Calculated properties

crystal; symmetry; system; method; remark; result; experiment
chalcopyrite InCuS2; -; -; rSCAN; doubtful: the gap is so narrow that the bands may be inverted; direction-averaged hole mass m_h (harmonic mean) 0.160 m₀; hole mass = 1.3 m_e (roquesite, Hall effect)
Mg3InAlO6; R3m; -; revPBE; -; direction-averaged hole mass m_h (harmonic mean) 3.930 m₀; -
SiO2; Imma; -; PBE; doubtful; direction-averaged hole mass m_h (harmonic mean) 1.931 m₀; -
Ga6AlP3As4; R3m; +3% uniaxial strain along [11-20]; r2SCAN; -; direction-averaged hole mass m_h (harmonic mean) 0.194 m₀; -
Al3CrO6; R3, no. 146; at p = 3 GPa; SCAN; doubtful; direction-averaged hole mass m_h (harmonic mean) 4.956 m₀; -
barium monoferrite (Fe2BaS4); -; (001)-plane biaxial strain: +1.6%; AM05; -; "direction-averaged hole mass m_h (harmonic mean) 1.937 m₀; largest local magnetic moment (spin contribution) 2.698 μB"; -
AlGaN2; Cm, no. 8; -; r2SCAN; -; direction-averaged hole mass m_h (harmonic mean) 0.661 m₀; -
Ga5AlN6; P-6m2, no. 187; -; RPBE+D3; -; direction-averaged hole mass m_h (harmonic mean) 1.746 m₀; -
zinc-blende InP; -; +2% axial strain in the [111] direction; r²SCAN+rVV10; -; direction-averaged hole mass m_h (harmonic mean) 0.164 m₀; unstrained InP (F-43m): hole mass = 0.4 m_e (averaged)
Zn2Mg5O7; C2/m, no. 12; +4.5% axial strain in the [010] direction; PBEsol; -; "direction-averaged hole mass m_h (harmonic mean) 2.171 m₀; strain energy E_s 10.76 meV atom⁻¹; σ_uniaxial (tensile > 0) 7.543 GPa"; -
Cd10SSe9; Cm, no. 8; +1.5% [010]/[100] shear strain; r2SCAN; -; direction-averaged hole mass m_h (harmonic mean) 0.270 m₀; -
ZrGeO4; P4/nbm, no. 125; -; r2SCAN; doubtful; direction-averaged hole mass m_h (harmonic mean) 2.144 m₀; -
Mg3Zn2O5; R-3m; at 8 GPa; PBE; -; direction-averaged hole mass m_h (harmonic mean) 1.180 m₀; -
MoWTe4; Pmmn, no. 59; -; LDA; -; direction-averaged hole mass m_h (harmonic mean) 1.312 m₀; -
Al3Ga4As7; Cm, no. 8; (100)-plane biaxial strain: +1.2%; LDA; -; "direction-averaged hole mass m_h (harmonic mean) 0.134 m₀; strain energy E_s 3.349 meV atom⁻¹; average in-plane stress (σ_xx + σ_yy)/2 (tensile > 0) 1.934 GPa"; -
Ga4P3As; Amm2, no. 38; -; PBEsol; -; direction-averaged hole mass m_h (harmonic mean) 0.200 m₀; -